DFT results

Crystal & Space group & Theory & Result \\
\hline
Au2GeBi2 & P-1 & r2SCAN & Au 5d contribution to N(E$_F$) in states per eV per Au atom 0.093; Ge 4s contribution to N(E$_F$) in states per eV per Ge atom 0.074; Ge 4p contribution to N(E$_F$) in states per eV per Ge atom 0.35; Bi 6s contribution to N(E$_F$) in states per eV per Bi atom 0.027; Bi 6p contribution to N(E$_F$) in states per eV per Bi atom 0.54 \\
Nb$_4$GeC$_2$Sb & P$\bar{6}$m2 & r2SCAN & Nb 4d contribution to N(E$_F$) in states per eV per Nb atom 0.85; Ge 4s contribution to N(E$_F$) in states per eV per Ge atom 0.032; Ge 4p contribution to N(E$_F$) in states per eV per Ge atom 0.35; C 2p contribution to N(E$_F$) in states per eV per C atom 0.12; Sb 5s contribution to N(E$_F$) in states per eV per Sb atom 0.027; Sb 5p contribution to N(E$_F$) in states per eV per Sb atom 0.28 \\
La6RhIr2Au & R3 & r2SCAN & La 5d contribution to N(E$_F$) in states per eV per La atom 0.68; La 4f contribution to N(E$_F$) in states per eV per La atom 0.067; Rh 4d contribution to N(E$_F$) in states per eV per Rh atom 0.12; Ir 5d contribution to N(E$_F$) in states per eV per Ir atom 0.13; Au 5d contribution to N(E$_F$) in states per eV per Au atom 0.035 \\
K$_2$N$_3$ & Fdd2 & r2SCAN+rVV10 & N 2p contribution to N(E$_F$) in states per eV per N atom 0.008 \\